Zn2SSe in Cm (+0.5% uniaxial strain along [100]) was studied in MACE-MPA-0 (machine-learned potential), where its ΔE vs. the undeformed cell equals 0.142 meV per atom and its axial stress under uniaxial loading (tensile positive) equals 0.412 GPa. Within Stillinger-Weber (force field), hexagonal ZnS (zinc monosulfide) in P6$_{3}$mc (+3% biaxial (0001) strain at constant perpendicular cell length) is found to have a ΔE vs. the undeformed cell of 17.15 meV per atom and an average in-plane normal stress (+ tensile, − compressive) of 4.574 GPa. Within LDA, cubic FeZn$_{6}$ in Fm-3m (+3% isotropic strain within the (111) plane) is found to have a ΔE vs. the undeformed cell of 17.74 meV per atom and an average in-plane normal stress (+ tensile, − compressive) of 6.655 GPa. orthorhombic Fe$_{14}$CoCd in Cmmm (+2.4% isotropic strain within the (001) plane) was studied in PET-OMat-S (machine-learned potential), where its ΔE vs. the undeformed cell equals 11.40 meV per atom and its average in-plane normal stress (+ tensile, − compressive) equals 6.034 GPa. cubic Ba$_{2}$MgSeO$_{6}$ in Fm-3m (-2.4% isotropic strain within the (001) plane) was studied in MACE-MPA-0 (machine-learned potential), where its ΔE vs. the undeformed cell equals 8.884 meV per atom and its average in-plane normal stress (+ tensile, − compressive) equals -4.777 GPa. Within SevenNet-0 (machine-learned potential), monoclinic Si$_{5}$Ge$_{3}$Sn$_{2}$ in Cm (+1.5% uniaxial strain parallel to [001]) is found to have a ΔE vs. the undeformed cell of 0.977 meV per atom and an axial stress under uniaxial loading (tensile positive) of 0.931 GPa. rutile tin(IV) oxide (+0.75% shear deformation between [110] and [001]) was studied in rigid-ion Morse (force field), where its ΔE vs. the undeformed cell equals 0.264 meV per atom and its tangential stress equals 0.941 GPa. tetragonal SrPbMo$_{2}$O$_{8}$ in I-4 (+0.8% uniaxial strain parallel to [001]) was studied in PBEsol, where its ΔE vs. the undeformed cell equals 0.136 meV per atom and its axial stress under uniaxial loading (tensile positive) equals 0.574 GPa. monoclinic NaScAs$_{2}$O$_{7}$ in C2 (+2% biaxial (001) strain at constant perpendicular cell length) was studied in BLYP, where its ΔE vs. the undeformed cell equals 6.095 meV per atom and its average in-plane normal stress (+ tensile, − compressive) equals 3.316 GPa. orthorhombic Au$_{2}$Ag$_{6}$Bi in Immm (+2.25% shear deformation between [100] and [001]) was studied in PET-MAD-S 1.6 (machine-learned potential), where its ΔE vs. the undeformed cell equals 0.796 meV per atom and its tangential stress equals 0.600 GPa. Within Tersoff (force field), GeSi2 in P-3m1 (+2.4% biaxial strain in the (0001) plane) is found to have a ΔE vs. the undeformed cell of 14.76 meV per atom and an average in-plane normal stress (+ tensile, − compressive) of 4.567 GPa. monoclinic CrInTe$_{4}$ in P2/m (-1.5% uniaxial strain parallel to [010]) was studied in HSE06 (remark: doubtful), where its ΔE vs. the undeformed cell equals 1.855 meV per atom. orthorhombic Ag$_{3}$Pd$_{3}$InSb in Imm2 (+2.4% isotropic strain within the (010) plane) was studied in PET-OMat-S (machine-learned potential), where its ΔE vs. the undeformed cell equals 8.697 meV per atom and its average in-plane normal stress (+ tensile, − compressive) equals 3.051 GPa. Within MACE-MPA-0 (machine-learned potential), rhodochrosite (MnCO3) in R-3c (+2% uniaxial strain along [0001]) is found to have a ΔE vs. the undeformed cell of 1.338 meV per atom and an axial stress under uniaxial loading (tensile positive) of 1.932 GPa. tetragonal CdZrN$_{2}$ in I4$_{1}$/amd (+0.5% uniaxial strain parallel to [001]) was studied in r²SCAN, where its ΔE vs. the undeformed cell equals 0.086 meV per atom and its axial stress under uniaxial loading (tensile positive) equals 0.589 GPa. Within PBEsol, simple cubic elemental silicon (+0.75% isotropic strain within the (001) plane) (remark: doubtful: the k-mesh, or the interpolation on it, may be too coarse) is found to have a ΔE vs. the undeformed cell of 1.937 meV per atom and an average in-plane normal stress (+ tensile, − compressive) of 2.313 GPa.